Calculated properties

zinc blende GaAs, Fe at an interstitial site, net charge +2, S = 2 spin state, roughly trigonal (C_3v) / HSE06 / total spin population on the As atoms: 0.46 electrons / total spin population on the Fe atoms: 3.42 electrons / total spin population on the Ga atoms: 0.12 electrons
wurtzite GaN (space group P63mc, #186), defect pair of N-site As and Ga-site Li, q = -1, S = 1/2, approximately C_3v symmetry / PBEsol on HSE06 geometries / total spin population on the As atoms: 0.39 electrons / total spin population on the Ga atoms: 0.11 electrons / total spin population on the Li atoms: 0.04 electrons / total spin population on the N atoms: 0.46 electrons
diamond cubic Si (space group Fd-3m), As on Si's site next to Se on Si's site, charge 0, spin 1/2, about C3v symmetry / PBEsol on HSE06 geometries (remark: probably depends on the cell's size) / total spin population on the As atoms: 0.01 electrons / total spin population on the Se atoms: 0.03 electrons / total spin population on the Si atoms: 0.97 electrons